First-principles data

Within r2SCAN, Fe as a dilute alloying solute in ZrTa2N (No. 129) is found to have an enthalpy of solution of Fe of 0.67 eV, an enthalpy of dissolution per Fe atom at saturation of 0.86 eV and a Fe-induced volume change per dopant atom of -5.8 Å3.
Within r2SCAN, a dilute Fe solute in NbRh3 (Pm-3m) is found to have an enthalpy of solution of Fe of -0.35 eV, an enthalpy of dissolution per Fe atom at saturation of 0.08 eV and a Fe-induced volume change per dopant atom of -3.2 Å3.
Fe as a dilute alloying solute in Ta3B2 (No. 127) was studied in PBEsol, where its enthalpy of solution of Fe equals 0.45 eV, its enthalpy of dissolution per Fe atom at saturation equals 0.78 eV and its Fe-induced volume change per dopant atom equals -6.3 Å3.
Within PBEsol, Fe as a dilute alloying solute in ScHf4N4 (No. 87) is found to have an enthalpy of solution of Fe of 2.43 eV, an enthalpy of dissolution per Fe atom at saturation of 2.94 eV and a Fe-induced volume change per dopant atom of -4.3 Å3.
Fe as a dilute alloying solute in PtGe2 (No. 58) was studied in r2SCAN, where its enthalpy of solution of Fe equals 0.54 eV, its enthalpy of dissolution per Fe atom at saturation equals 0.64 eV, its Fe-induced volume change per dopant atom equals -2.1 Å3 and its binding energy of the iron–vacancy complex equals 0.19 eV.
Within PBEsol, Fe as a dilute alloying solute in MoSi (No. 129) is found to have an enthalpy of solution of Fe of 0.46 eV, an enthalpy of dissolution per Fe atom at saturation of 0.94 eV and a Fe-induced volume change per dopant atom of -4.9 Å3.
Within r2SCAN, a dilute Fe solute in Hf3N (R-3c) is found to have an enthalpy of solution of Fe of 1.33 eV, an enthalpy of dissolution per Fe atom at saturation of 1.69 eV and a Fe-induced volume change per dopant atom of 11.0 Å3.
Within LDA, Fe as a dilute alloying solute in HfZr2N (No. 36) is found to have an enthalpy of solution of Fe of 1.03 eV, an enthalpy of dissolution per Fe atom at saturation of 1.67 eV and a Fe-induced volume change per dopant atom of 8.7 Å3.
Fe as a dilute alloying solute in Ru7B3 (No. 186) was studied in r2SCAN, where its enthalpy of solution of Fe equals -0.11 eV, its enthalpy of dissolution per Fe atom at saturation equals -0.11 eV and its Fe-induced volume change per dopant atom equals -1.9 Å3.